{"compound": "Ti4CoAlN2", "space_group": "P-6m2", "system": "[0001] axis strained by +3%, remaining dimensions unchanged", "method": "DFT (r2SCAN)", "density of states within about 0.2 eV of the Fermi energy [states/eV per atom]": 0.765, "elastic strain energy [meV per atom]": 10.89, "longitudinal stress in uniaxial tension (+) or compression (−) [GPa]": 9.486}
{"compound": "SnSSe", "space_group": "P-3m1", "method": "rev-vdW-DF2", "remark": "doubtful", "lattice constant c [Å]": 11.98, "experiment": "c = 6.05 Å (CdI2 type (C6))"}
{"compound": "TaNbGe2", "space_group": "R-3m", "method": "DFT-PBE", "formation energy [eV per atom]": 0.01}
{"compound": "LuFe2O4", "space_group": "C2/m", "system": "+2% biaxial strain in the (001) plane", "method": "DFT-PBE", "max. atomic spin moment ms [Bohr magnetons]": 3.600, "mean in-plane normal stress in the tension-positive convention [GPa]": 3.880}
{"compound": "MnZn4S5", "space_group": "P3m1", "system": "[0001]–[1-100] shear strain: +3%", "method": "DFT-PBE", "magnetic moment [μ_B/atom]": 0.50}
{"compound": "Mg2ZnO3", "space_group": "P-3m1", "method": "DFT-PBE", "volume [Å³ per atom]": 9.8}
{"compound": "NbAl2", "space_group": "I4/mmm", "system": "on the lattice of MoAl2", "method": "DFT-PBE", "density of states within about 0.2 eV of the Fermi energy [states/eV per atom]": 1.095, "⟨vF⟩ [10⁵ m/s]": 3.186}
{"compound": "Pb2SnTiO6", "space_group": "P4/mmm", "method": "DFT (r2SCAN)", "remark": "doubtful", "hole effective mass (harmonic mean over directions) [m_0]": 0.530}
{"compound": "Cd4SeTe3", "space_group": "P3m1", "system": "ε_biax = +1% in the (0001) plane", "method": "PET-OMAD-S (machine-learned potential)", "volume [Å³ per atom]": 33.1}
{"compound": "Ge8Si7C", "space_group": "Cm", "system": "at 6 GPa", "method": "GFN1-xTB (tight binding)", "volume [Å³ per atom]": 20.1}
{"compound": "LiMg2Pt", "space_group": "Fm-3m", "system": "ε_biax = +0.5% in the (001) plane", "method": "DFT-PBEsol", "wavenumber of the lowest-lying optical phonon at the Brillouin zone centre (negative if imaginary) [cm-1]": 161.3}
{"compound": "Mn3NiN", "space_group": "P4/mmm", "method": "PET-OMat-S (machine-learned potential)", "C44 [GPa]": 57.35, "Voigt-Reuss-Hill Poisson ratio ν_VRH": 0.299, "polycrystalline longitudinal elastic wave velocity vl [km s⁻¹]": 5.813, "polycrystalline shear wave velocity [km s⁻¹]": 3.112, "θD from the mean sound velocity [K]": 463.5}
{"compound": "Mo2S3Se", "space_group": "P-3m1", "system": "[1-100]–[11-20] shear strain: +4.5%", "method": "PBE+D3(BJ)", "remark": "doubtful", "effective mass of electrons [m_0]": 0.72}
{"compound": "Mn2PBr", "space_group": "P3m1", "method": "HSE03", "magnetic moment [μ_B/atom]": 0.00}
{"compound": "AlTaCl8", "space_group": "P2", "method": "r2SCAN+rVV10", "remark": "doubtful: it includes the strain energy of another functional's geometry", "formation energy [eV per atom]": -1.68}
{"compound": "BiTaC2", "space_group": "R3m", "method": "PET-OMat-S+D3(BJ) (machine-learned potential)", "wavenumber of the lowest-lying optical phonon at the Brillouin zone centre (negative if imaginary) [cm-1]": 50.62}